Computed values

HISS gives B_{Si} in low quartz (silicon(IV) oxide) (net magnetization 1 μB (q = 0), 0 μB (q = -1)) (remark: such values missed their lab check) a vertical luminescence energy for conduction-band electron capture, initial defect charge 0 of 3.63 eV, a vertical photoionization energy for electron emission from charge state -1 of 7.95 eV, a vertical PL energy, valence band hole captured by the defect at q = -1 of 1.02 eV and a Franck-Condon photoionization energy for hole release from charge 0 of 5.34 eV.
HISS gives interstitial H in amorphous InGaZnO4 of low density (4.75 g/cm³) (remark: a learned potential made the glass; the activation energy is too high, to judge by measurements) a std. dev. over samples of the long-range hopping barrier from the deepest site, charge +1 of 0.22 eV.
r2SCAN+rVV10//rev-vdW-DF2 gives the reaction Ru(dmbd)(CO)3* + O* → Ru(CH3C(CH2)C(CH2)CH2)(CO)3* + OH* on Ru(10-15) (dmbd: 2,3-dimethylbutadiene) (remark: this method puts whole depositions too far uphill) a reaction energy at infinite separation of the adsorbed species of -0.67 eV.